Q: What does HSE06 ΔSCF on r²SCAN+rVV10 geometries give for a C atom (in C4H10AlO; bonded to H, O and 2 C) of the adsorbed product of the step N-H* + AlMe2(OiPr) → N-AlMe(OiPr)* + CH4 on (101) surface of α-cristobalite SiO₂ with NH₂ at a coverage of 4.9 nm⁻² (surface coverage 0.61 nm⁻²) (remark: not checked against measurements; one of several forms of this termination; the surface is metastable, as it has a lower form; the product may have lower forms)?
A: The C 1s XPS chemical shift vs. C bonded to H, O and 2 C in gaseous dimethylaluminium isopropoxide is -1.50 eV.

Task: estimate the r²SCAN ΔSCF on r²SCAN+rVV10 geometries result for a C atom (bonded to 3 H and Si) of intact adsorbed SiMeCl3 on amorphous HfO₂ surface at a coverage of 6.7 OH per nm² (surface coverage 0.84 nm⁻²) (remark: not checked against measurements; one small patch, and a learned potential made the glass; at best metastable, as a reacted form is lower; a bond of the surface opens).
Answer: core-level C 1s binding-energy shift (relative to C bonded to 3 H and Si in gaseous SiMeCl3) -1.85 eV, initial-state part of the C 1s shift (relative to C bonded to 3 H and Si in gaseous SiMeCl3) -0.75 eV and final-state (screening) part of the C 1s shift (relative to C bonded to 3 H and Si in gaseous SiMeCl3) -1.10 eV